| Formula | Space group | Theory | Result |
|---|---|---|---|
| C11H14Cl2F4N2OOs | #2 | r²SCAN+rVV10 | mean Bader effective charge Q_B of F -0.68 e |
| Nd2ZrSe5 | Pnma | DFT (r2SCAN) | electron effective mass for density of states calculations 0.67 mₑ; effective density of states in the conduction band at 300 K 1.4e+19 cm^-3; energy separation to the next conduction band 0.35 eV; valence-band hole effective mass 0.54 mₑ; density-of-states mass m_d* for holes 0.53 mₑ; effective density of states in the valence band at 300 K 9.6e+18 cm^-3 |
| La2Ni3AlSi4 | #115 | DFT (r2SCAN) | ħω_p 4.20 eV; root-mean-square Fermi velocity 5.27 ×10⁵ m/s; ρλ 15.9 ×10⁻¹⁶ Ω m²; smallest principal plasma frequency 2.20 eV; maximum Drude plasma frequency 4.90 eV; ρλ product along the best axis 11.9 ×10⁻¹⁶ Ω m² |
| Cs3ReCl2F6 | #12 | DFT (r2SCAN) | shortest Re–F bond length 1.88 Å; shortest Cs–F bond length 3.28 Å; shortest Cs–Cl bond length 3.41 Å |
| AuZrTe2 | #38 | r²SCAN+rVV10 | position of the reflectivity dip 580 nm; R at the reflectance dip 38 % |
| CaFeSn3 | #107 | r²SCAN with spin–orbit coupling | magnetocrystalline anisotropy constant -0.14 MJ/m³; magnetic anisotropy energy (MAE) -0.11 meV per magnetic atom; spin magnetization 0.17 T |
| RbNp(PO4)2 | #12 | DFT (r2SCAN) | E_hull 25 meV/atom; cohesive energy 5.56 eV/atom; crystallographic density D_x 4.16 g/cc; formation energy E_f calculated with spin–orbit coupling (SOC) -2.693 eV/atom |
| LiLaZr2N4 | Cmcm | r²SCAN with spin–orbit coupling | magnitude of the valence-band spin splitting 0.00 meV; valence-band spin-splitting strength α_v 0.00 eV Å; spin splitting Δ_CB 0.00 meV; spin-splitting parameter α of the conduction band 0.00 eV Å |
| La3Ni2Cu9 | #71 | DFT (r2SCAN) | L* 79; CIELAB a* 2; CIELAB b* 3; colour coordinate C* (CIELAB) 4 |
| MnPd5Zn2 | I4/mmm | DFT (r2SCAN) | formation energy from the elements -0.5 eV/atom |
| LaMgRu2Ge2 | P4mm | DFT (r2SCAN) | Mg quadrupolar coupling constant C_Q (absolute value) 1.51 MHz; highest NQR transition frequency for Mg 0.453 MHz; electric field gradient V_zz at Ru 4.85 ×10²¹ V/m²; η_Q(Ru) 0.29; Ru quadrupolar coupling constant C_Q (absolute value) 53.9 MHz; highest NQR transition frequency for Ru 15.9 MHz |
| Ba2Au5Ga | #107 | DFT (r2SCAN) | absorption cross section per unit volume of a small sphere in water from 400 to 700 nm 25 μm²/μm³; absorption cross section per unit volume of a small sphere in water from 700 to 1350 nm 6.5 μm²/μm³ |
| Cu2IrO6 | #58 | DFT (r2SCAN) | mean Bader effective charge Q_B of Cu 1.39 e; mean Bader effective charge Q_B of Ir 2.26 e; mean Bader effective charge Q_B of O -0.84 e |
| Cu8Au4Ge | #25 | DFT (r2SCAN) | average interband dielectric loss factor ε″ over the 800–2500 nm band 54 |
| NaAgCaBr4 | Imma | r²SCAN+rVV10 | silver 4d occupation number per atom 9.9; centroid of the occupied Ag 4d PDOS (E_VBM = 0) -1.60 eV; bromine 4p occupation number per atom 5.7; centroid of the occupied Br 4p PDOS (E_VBM = 0) -1.80 eV |
| Y4PdAl12 | #229 | DFT (r2SCAN) | incompressibility 88 GPa |